Simulation summary

compound, space group, case, method, remark, result, lab value
ordered AgCl0.8Br0.2, "I4/mmm, No. 139", -, DFT-PBEsol, -, atomic volume 21 Å^3/atom, -
InCu2, "P6/mmm, No. 191", -, PBE+SOC, -, electronic density of states near the Fermi level (within about 0.2 eV) 0.223 states/eV per atom; mean Fermi speed 11.06 10⁵ m/s, -
ordered CuCl0.5Br0.5, "P3m1, No. 156", -, GFN1-xTB (tight binding), -, second-order elastic constant C13 43.45 GPa; second-order elastic constant C33 82.84 GPa; second-order elastic constant C44 9.70 GPa, -
cubic GeTiO3, -, -, DFT-PBEsol, -, ν_H 0.304; longitudinal wave velocity of the polycrystalline aggregate 7.984 km/s; transverse acoustic velocity v_T in polycrystalline form 4.236 km/s; θ_D^el 627.7 K, -
Ti7NiSi8, "Cm, No. 8", ε_biax = -3% in the (001) plane, vdW-DF-cx, -, calculated E_gap 0.0 eV, -
TaSiC2, Pmm2, -, DFT-PBE, doubtful: it includes the strain energy of another functional's geometry, E_f 0.4 eV per atom, -
ice XI (H2O), -, -, SevenNet-l3i5+D3(BJ) (machine-learned potential), -, E_f -1.1 eV per atom, "H2O (ice, P63/mmc): formation enthalpy = -70.4 kcal/mol (273 K, at 0 C, from gaseous H2 and O2)"
ZnIn2S4, -, "atomically thin sheet, under an in-plane biaxial strain of +2.4%", DFT (r2SCAN), doubtful, work function φ 4.4 eV, -
ScAlO3, "R3c, No. 161", -, HSEsol, -, calculated E_g (direct) 6.785 eV, -
Ca2MgV2O7, "Cmc21, No. 36", -, PBE+U, -, atomic volume 12 Å^3/atom, -
W2Mo2GeSi7, P4mm, -, DFT-PBE, -, atomic volume 14 Å^3/atom, -
NaZnHF2, "Pmmm, No. 47", -, DFT-PBEsol, -, calculated E_g (direct) 4.104 eV, -
Hf4Al2CN, "P-3m1, No. 164", -, PET-OMat-S (machine-learned potential), without LO-TO splitting, highest-frequency Γ mode without LO–TO splitting 613 cm-1, -
BaPt5, "P6/mmm, No. 191", ε_biax = -0.5% in the (0001) plane, MACE-MPA-0 (machine-learned potential), -, atomic volume 20 Å^3/atom, -
LiInTe2, "P3m1, No. 156", -, DFT (r2SCAN), -, E_f -0.7 eV per atom, -
WMo3S6Se2, "Cm, No. 8", -, GFN1-xTB (tight binding), doubtful: it relaxed to a cell whose proportions differ from the given one's by over 8%, lowest q = 0 optical phonon frequency ν_opt (minus sign if imaginary) 20.46 cm-1, -
YSc2N3, "P-3m1, No. 164", -, DFT-PBEsol, -, lowest q = 0 optical phonon frequency ν_opt (minus sign if imaginary) 151.3 cm-1, -
Zn3In2Si3N8, "Pm, No. 6", -0.5% uniaxial deformation along [100], DFT-PBEsol, -, atomic volume 12 Å^3/atom, -
MgGaAlSe4, "I-4, No. 82", under 1 GPa, AM05, -, average electron effective mass 0.21 mₑ, -
Fe2S3, "R-3c, No. 167", -3% uniaxial deformation along [0001], DFT-PBE, -, calculated E_gap 0.0 eV, -
ordered Mo0.75W0.25S2, "Imm2, No. 44", +1.5% uniaxial deformation along [001], MACE-MPA-0+D3(BJ) (machine-learned potential), -, atomic volume 18 Å^3/atom, -
YInN2, "P4/mmm, No. 123", -, DFT-PBEsol, -, compression modulus 163 GPa, -
ordered VTe1.5S0.5, -, atomically thin sheet, DFT-PBEsol, -, magnetic moment 0.2 Bohr magnetons per atom, -
Zn2PCl, "P3m1, No. 156", ε_biax = -1.2% in the (0001) plane, DFT (LDA), -, total energy per atom referenced to zero strain 3.293 meV/atom; avg. in-plane stress (+ = tension) -1.991 GPa, -